Simulation summary

* orthorhombic I4Na2Pb (space group Cmmm): r2SCAN average electron effective mass 0.48 m_e
* tetragonal GeHg2P4Sn (space group I-4): HSE06 average electron effective mass 0.05 m_e
* orthorhombic In2LuN4Sc (space group Cmmm): TM (remark: doubtful: the gap is so narrow that the bands may be inverted) average electron effective mass 0.06 m_e
* tetragonal ordered GaP0.2As0.8 (space group I-4m2): PBEsol average electron effective mass 0.04 m_e
* LiSr2CuO4 (space group P4/mmm): r2SCAN average electron effective mass 1.24 m_e
* monoclinic CdHgMgO4Zn (space group Cm): r2SCAN (remark: doubtful: the gap is so narrow that the bands may be inverted) average electron effective mass 0.09 m_e
* monoclinic GeO8Se2 (space group C2/m): r2SCAN+D3(BJ) average electron effective mass 0.56 m_e
* rhombohedral BiCa2O6Sc (space group R-3): PBEsol (remark: doubtful) average electron effective mass 0.82 m_e
* trigonal CsKLi2Te2 (space group P-3m1): TM average electron effective mass 0.29 m_e
* SrHfIrAl (space group F-43m): OFR2 average electron effective mass 0.77 m_e
* GaAl2P2N (space group Imm2): WC average electron effective mass 0.22 m_e
* Na2PtS2 (space group Immm): r2SCAN+SOC (remark: doubtful) average electron effective mass 0.45 m_e